When triclinic MoIr3Co2 (space group P-1, triclinic) is calculated with DFT-PBEsol, the computed band gap is 0.00 eV.